Computed values

CaPd₄Si₂ (P4₂/mnm, #136) / DFT-r2SCAN / unscreened plasma energy of free electrons: 4.56 eV / least unscreened plasma energy over polarisations: 4.15 eV / lowest plasmon: 14.41 eV / plasmonic quality −ε1/ε2 at 633 nm: 0.60 / sunlight absorbed by an opaque piece: 36 % / daylight through a 10 nm film: 31 %
CaLa₂MgO (P4/mmm, #123) / r²SCAN+rVV10 / reflectance (450 nm): 52 % / reflectance (550 nm): 55 % / reflectance (633 nm): 59 % / reflectance (650 nm): 58 %
cesium chlorochromate (CsCrO₃Cl) (Pnma, #62) / DFT-r2SCAN / elastic constant (C44): 3.8 GPa / elastic constant (C55): 7.7 GPa / elastic constant (C66): 10.8 GPa
LaPtZn₂Al (Imm2, #44) / DFT-r2SCAN / absorption of a small sphere in water (400 to 700 nm): 23 μm²/μm³ / absorption of a small sphere in water (700 to 1350 nm): 4.0 μm²/μm³
LaMgAuGa (F4̄3m, #216) / DFT-r2SCAN / shear modulus: 18.7 GPa / Young's modulus: 51.4 GPa / Poisson ratio: 0.38 / density: 7.84 g/cm³ / hydrostatic bulk modulus: 68.6 GPa / universal anisotropy index: 0.00
LiCdNp₂O₈ (Cmm2, #35) / r²SCAN+U / nearest neighbours (Np–O): 1.86 Å / nearest neighbours (Li–O): 2.18 Å / nearest neighbours (Cd–O): 2.19 Å
La2IrSi (P21/m), 193Ir Mössbauer spectrum / DFT-r2SCAN / isomer shift against Ir metal (Ir): 1.60 mm/s
NbSe₂Cl₂ (P1̄, #2) / r²SCAN+rVV10 / bulk over shear modulus: 1.73 / longitudinal sound speed: 3.44 km/s / transverse sound speed: 1.96 km/s / mean sound speed: 2.18 km/s / Debye temperature: 226 K / minimum lattice thermal conductivity: 0.50 W/(m K)